At the MACE-MPA-0+D3(BJ) (machine-learned potential) level, orthorhombic CdMg4STe4 (space group Imm2, No. 44) shows a ΔHf of -0.81 eV/atom.
According to r2SCAN meta-GGA, monoclinic AlCdClS2 (space group P2/m, No. 10) has an atomic volume of 22.9 Å^3/atom.
According to PET-MAD-S 1.6 (machine-learned potential), YAg4In (space group F-43m) (-1% biaxial strain in the (001) plane) has an energy relative to the unstrained structure of 1.423 meV atom⁻¹ and an average in-plane stress (tensile positive) of -1.141 GPa.
At the DFT-LDA level, tetragonal CdMgSe2 (space group I-42d, No. 122) shows an atomic volume of 26.7 Å^3/atom.
According to DFT (PBE), matlockite-type BaClF (space group P4/nmm, No. 129) (at 4.5 GPa) has a computed electronic band gap of 5.31 eV.
When unstrained MgTe (wurtzite, P63mc) is measured, a = 4.54, c = 7.39 Å (298 K) and the density is 3.85 g/cm³. At the DFT (PBE) level, wurtzite magnesium telluride (+0.75% biaxial strain in the (0001) plane) shows a cell parameter a of 4.641 angstrom, a length of lattice vector c of 7.453 angstrom, a volumetric mass density of 3.629 g/cc, an average distance from each atom to its closest neighbor of 2.825 angstrom, a shortest Te–neighbor distance in the first coordination shell of 2.825 angstrom and a d_max from Te to its first coordination shell of 2.827 angstrom.
At the r2SCAN meta-GGA level, rhombohedral Hf4N5Zr (space group R-3m, No. 166) (remark: doubtful: it includes the strain energy of another functional's geometry) shows a ΔHf of -1.99 eV/atom.
As measured, Li8O6Pt (R-3) has a = 5.415, c = 15.014 Å (Li8SnO6 type). According to DFT (PBEsol), rhombohedral Li8O6Pt (space group R-3, No. 148) has a cell parameter a of 5.405 angstrom, a length of lattice vector c of 14.93 angstrom, a volumetric mass density of 4.570 g/cc, an average distance from each atom to its closest neighbor of 1.915 angstrom, a shortest O–neighbor distance in the first coordination shell of 1.873 angstrom and a d_max from O to its first coordination shell of 2.338 angstrom.
According to DFT (PBEsol), tetragonal O6PbSnSrTi (space group P4mm, No. 99) (on the lattice of BaSrTiSnO6) has an average distance from each atom to its closest neighbor of 2.107 angstrom and an average of the 12 shortest interatomic distances from the Pb site of 2.902 angstrom.
According to PBE+D3, Zn2GeSiN4 (space group Pc) (+2.25% biaxial strain in the (001) plane, other dimensions held) has a hole eff. mass (directional harmonic avg.) of 1.101 m_e.
At the DFT (PBE) level, L12 Pt3Ni (space group Pm-3m) (+0.5% biaxial strain in the (001) plane) shows a net magnetic moment μ of 0.00 μ_B/atom.
According to PET-OMat-S (machine-learned potential), rhombohedral CrW4 (space group R-3m, No. 166) has an atomic volume of 15.3 Å^3/atom.
At the DFT-LDA level, CdMnS2 (space group Cm) (remark: doubtful) shows a hole eff. mass (directional harmonic avg.) of 0.649 m_e.
At the PET-OMAD-S (machine-learned potential) level, AgCuAu2Sn2 (space group Immm) (+2% biaxial strain in the (010) plane) shows an atomic volume of 19.0 Å^3/atom.
At the PBEsol+U level, cubic Hf3O8Zr (space group P-43m, No. 215) shows an effective mass of electrons of 1.03 m_e.
According to DFT-LDA, monoclinic AlN6Sc5 (space group C2/m, No. 12) (remark: doubtful: it includes the strain energy of another functional's geometry) has a ΔHf of -2.12 eV/atom.
According to DFT (PBEsol), tetragonal CoMnNiPd (space group P4mm, No. 99) has a D(E) averaged from about 0.2 eV below to about 0.2 eV above EF of 1.008 states/eV per atom, a Fermi velocity averaged over the Fermi surface of 2.501 10⁵ m/s, a spin polarisation near the Fermi level of -63.83 %, a largest on-site spin moment of 3.474 Bohr magnetons, a free-carrier plasma energy averaged over all directions of 5.325 eV and a Drude plasma frequency for light polarized in the basal plane of 5.527 eV.
According to r2SCAN meta-GGA, monoclinic Pb5S4Se (space group C2/m, No. 12) (+1.5% biaxial strain in the (001) plane) has a d_max from S to its first coordination shell of 3.043 angstrom and a lattice strain Δd/d0 of the (001) planes of -1.081 %.
According to PET-OMAD-S+D3(BJ) (machine-learned potential), monoclinic As2Ga3In2P3 (space group Cm, No. 8) (-0.75% biaxial strain in the (100) plane) has an atomic volume of 22.3 Å^3/atom.
At the HSE03 level, a sheet of SnSSe (on the lattice of WSSe) (remark: doubtful: this k-mesh is coarse for a metal) shows a work function φ of 5.58 eV.
According to r2SCAN meta-GGA, tetragonal F4In2Mn (space group I4/mmm, No. 139) has a ΔHf of -2.19 eV/atom.
At the DFT (PBEsol) level, orthorhombic Ge2PbSn (space group Pmn2_1, No. 31) (-2% biaxial strain in the (001) plane) shows a D(E) averaged from about 0.2 eV below to about 0.2 eV above EF of 0.116 states/eV per atom, an energy relative to the unstrained structure of 5.120 meV atom⁻¹ and an average in-plane stress (tensile positive) of -1.428 GPa.
According to SCAN, a free-standing 2D crystal of HfPtS2Se2 (+0.8% biaxial strain in its plane) has a hole eff. mass (directional harmonic avg.) of 0.359 m_e, an energy relative to the unstrained structure of 1.047 meV atom⁻¹ and a mean in-plane stress (σxx + σyy)/2 (negative in compression) of 0.703 N/m.
At the r2SCAN meta-GGA level, cubic AlFe2V (space group Fm-3m, No. 225) (-1.5% uniaxial strain along [001]) shows an energy relative to the unstrained structure of 3.318 meV atom⁻¹ and a tension-positive uniaxial stress of -6.334 GPa.
According to r2SCAN meta-GGA, cubic barium metatitanate (-4.5% biaxial strain in the (001) plane) (remark: doubtful) has a hole eff. mass (directional harmonic avg.) of 1.121 m_e.
At the PW91 level, L12 FePt3 (remark: not the ground state) shows a computed electronic band gap of 0.00 eV.
At the r2SCAN meta-GGA level, orthorhombic EuGd2O3 (space group Imm2, No. 44) (+3% uniaxial strain along [100]) (remark: doubtful: the cells may be in different spin or electronic states, so their differences needn't come from the stated change) shows a D(E) averaged from about 0.4 eV below to about 0.4 eV above EF of 0.695 states/eV per atom and a largest on-site spin moment of 6.849 Bohr magnetons.
According to SevenNet-l3i5 (machine-learned potential), orthorhombic GeO4V (space group Cmmm, No. 65) has an atomic volume of 10.0 Å^3/atom.
According to DFT (PBEsol), rhombohedral CoNi2Pt (space group R3m, No. 160) has a D(E) averaged from about 0.2 eV below to about 0.2 eV above EF of 1.311 states/eV per atom, a Fermi velocity averaged over the Fermi surface of 2.876 10⁵ m/s, a spin polarisation near the Fermi level of -72.67 % and a largest on-site spin moment of 1.913 Bohr magnetons.
At the SevenNet-0 (machine-learned potential) level, tetragonal O8Si2TaY (space group I-4m2, No. 119) (remark: without LO-TO splitting) shows an ω_max(Γ) of 1017 cm^-1.
According to PET-MAD-S 1.6+D3(BJ) (machine-learned potential), orthorhombic AlAs8B7 (space group Pmm2, No. 25) has a lowest zone-centre optic mode frequency (negative when imaginary) of -134.3 cm^-1.
At the PET-OMat-S (machine-learned potential) level, Hf3MoN2 (space group Cc) shows an atomic volume of 14.4 Å^3/atom.